First-principles data

the decomposition of surface-bound CH₃CH to surface-bound CH₃C and hydrogen adatom on Ni(111) was studied in r2SCAN+rVV10//rev-vdW-DF2 (remark: the same calculation in rev-vdW-DF2 missed its lab check), where its barrier height from the adsorbed reactant to the transition state equals 0.22 eV.
Within optB88-vdW//rev-vdW-DF2, cyclo[CH₂CH₂CH₂CH₂CH₂]* + * → cyclo[CH₂CH₂CH₂CH₂CH]* + H* over Ru(10-15) (remark: the same calculation in rev-vdW-DF2 missed its lab check) is found to have a barrier height from the adsorbed reactant to the transition state of 0.27 eV and an apparent activation energy relative to the gas-phase reactant of -0.52 eV.
Within optB88-vdW//rev-vdW-DF2, the decomposition of surface-bound CHCHO to surface-bound C₂H₂ and oxygen adatom on Rh(211) (remark: the same calculation in rev-vdW-DF2 missed its lab check) is found to have a barrier height from the adsorbed reactant to the transition state of 0.75 eV.
SiH₃OH(ads) → SiH₃(ads) + OH(ads) on W(110) was studied in r2SCAN+rVV10//rev-vdW-DF2 (remark: the same calculation in rev-vdW-DF2 missed its lab check; it probably has a faster way to split), where its barrier height from the adsorbed reactant to the transition state equals 0.64 eV and its apparent activation energy relative to the gas-phase reactant equals -2.69 eV.
Al(CH₃)Cl₂(ads) → AlCl₂(ads) + CH₃(ads) on Mo(321) was studied in rev-vdW-DF2 (remark: this method missed its lab check), where its barrier height from the adsorbed reactant to the transition state equals 0.36 eV and its apparent activation energy relative to the gas-phase reactant equals -2.76 eV.
MoO(NH)Cl* → MoONCl* + H* on the Mo/N-terminated β-Mo₂N(001) surface was studied in r2SCAN+rVV10//rev-vdW-DF2 (remark: the same calculation in rev-vdW-DF2 missed its lab check), where its barrier height from the adsorbed reactant to the transition state equals 0.99 eV.
the reaction Co(CH3CH(CH3)NCHCNCH(CH3)CH3)(iPr-dad)* → Co(iPr-dad)* + CH3CH(CH3)NCHCNCH(CH3)CH3* on Si-terminated CoSi2(111) (iPr-dad: 1,4-diisopropyl-1,4-diazabutadiene) was studied in RPBE//rev-vdW-DF2 (remark: close to its periodic image, so may depend on the cell's size; the barrier may be too low, as DFT didn't follow the whole path; the barrier may be far too high, as the path may not begin at the reactant's lowest pose; DFT didn't follow the whole path), where its barrier height from the adsorbed reactant to the transition state equals 0.86 eV.
the surface reaction NO(ads) → N(ads) + O(ads) on Al/Rh-terminated RhAl(110) was studied in r2SCAN+rVV10//rev-vdW-DF2 (remark: the same calculation in rev-vdW-DF2 missed its lab check), where its barrier height from the adsorbed reactant to the transition state equals 0.38 eV.
the reaction CH3N(CH2)CH3* → N(CH3)2* + CH2* on Al-terminated γ-TiAl(110) was studied in r2SCAN+rVV10//rev-vdW-DF2 (remark: the same calculation in rev-vdW-DF2 missed its lab check; the slab's lower magnetic state isn't used), where its barrier height from the adsorbed reactant to the transition state equals 0.81 eV.
Within RPBE//rev-vdW-DF2, the reaction CH3N(CH3)CH2C(CH2)O* → CH3N(CH3)CHC(CH2)O* + H* on Cu(111) is found to have a barrier height from the adsorbed reactant to the transition state of 0.67 eV.
the reaction CHCO* → CHC* + O* on Co(0001) was studied in RPBE//rev-vdW-DF2, where its barrier height from the adsorbed reactant to the transition state equals 1.63 eV.
Within optB88-vdW//rev-vdW-DF2, the decomposition step of surface-bound cyclic C(CH₂CH₃)CH₂CH₂CH₂CH to cyclic C(CH₂CH₃)CH₂CH₂CHCH plus adsorbed H on Al/Ni-terminated NiAl(110) (remark: the same calculation in rev-vdW-DF2 missed its lab check) is found to have a barrier height from the adsorbed reactant to the transition state of 1.24 eV and an apparent activation energy relative to the gas-phase reactant of 0.43 eV.
the reaction cyclo[C(CH2CH3)(SiH2)CHCHCHCH]* → cyclo[C(CH2CH3)(SiH)CHCHCHCH]* + H* on Si-terminated IrSi(011) (axes b < a < c) was studied in rev-vdW-DF2 (remark: this method missed its lab check; the saddle has no imaginary mode on a rigid slab), where its barrier height from the adsorbed reactant to the transition state equals 0.16 eV.
Within r2SCAN+rVV10//rev-vdW-DF2, N₂* dissociation into 2 N* on the Al/Co-terminated CoAl(110) surface (remark: the same calculation in rev-vdW-DF2 missed its lab check; the slab's lower magnetic state isn't used) is found to have a barrier height from the adsorbed reactant to the transition state of 2.26 eV and an apparent activation energy relative to the gas-phase reactant of 1.19 eV.
Within r2SCAN+rVV10//rev-vdW-DF2, the splitting of adsorbed Al(N(CH₃)₂)3Br into surface-bound Al(N(CH₃)₂)3 and one bromine adatom on the aluminum-terminated (110) face of Al₃Ti (remark: the same calculation in rev-vdW-DF2 missed its lab check) is found to have a barrier height from the adsorbed reactant to the transition state of 0.81 eV.
SiHF₂(ads) → SiHF(ads) + F(ads) on Si-terminated PtSi(011) (axes b < a < c) was studied in RPBE//rev-vdW-DF2, where its barrier height from the adsorbed reactant to the transition state equals 0.86 eV.